an O vacancy with added NH near the interface of amorphous La2O3 on amorphous SiO2, 1.8 Å into the amorphous La2O3 from interface 1 by HSE06 (remark: one site in one model; the passivant doesn't stay bonded at the defect; its depth differs with its charge; not checked against measurements) → binding energy (positive if bound) relative to a free NH radical (Fermi level at the CBM of amorphous La2O3) 7.97 eV
O vacancy with added NH near the interface of amorphous Al2O3 on ZnO(11-20), 0.5 Å deep in a-Al2O3, measured from interface 1 by HSE06 (remark: one site in one model; a lower structure may be missing; its depth differs with its charge; not checked against measurements) → binding energy (positive if bound) relative to a free NH radical (charge +2 before and after) 1.60 eV, binding energy (positive if bound) relative to a free NH radical (Fermi level at the VBM of ZnO) 1.60 eV, binding energy (positive if bound) relative to a free NH radical (Fermi level at mid-gap of ZnO) 1.60 eV
single oxygen vacancy with an added NH unit near the amorphous HfO2/amorphous In2O3 heterointerface, 1.3 Å deep in a-In2O3, measured from interface 1 by HISS (remark: one site in one model; a nearby site is lower; a lower state of another sort isn't counted; a lower structure may be missing; the passivant doesn't stay bonded at the defect; the defect moves or rebonds away from this site; includes a wider rearrangement of the stack; an unsure charge correction; its depth differs with its charge; not checked against measurements) → binding energy (positive if bound) relative to a free NH radical (Fermi level at the VBM of amorphous In2O3) 11.76 eV, binding energy (positive if bound) relative to a free NH radical (Fermi level at mid-gap of amorphous In2O3) 5.84 eV
single oxygen vacancy with an added NH unit near the amorphous HfO2/amorphous SiO2 heterointerface, 1.2 Å deep in a-HfO2, measured from interface 1 by HSE06 (remark: one site in one model; a nearby site is lower; a lower state of another sort isn't counted; a lower structure may be missing; the passivant doesn't stay bonded at the defect; includes a wider rearrangement of the stack; an unsure charge correction; its depth differs with its charge; not checked against measurements) → binding energy (positive if bound) relative to a free NH radical (Fermi level at the VBM of amorphous HfO2) 10.99 eV
O vacancy with added NH near the interface of SiO2 on the polar faces of 4H-SiC (model 3), 0.8 Å into the a-SiO2 from interface 1, (0001) Si face of 4H-SiC in contact with SiO2 by HSE06 (remark: one site in one model; the passivant doesn't stay bonded at the defect; includes a wider rearrangement of the stack; its rebonding leaves an atom further out short of a bond; not checked against measurements) → binding energy (positive if bound) relative to a free NH radical (charge +2 before and after) 4.98 eV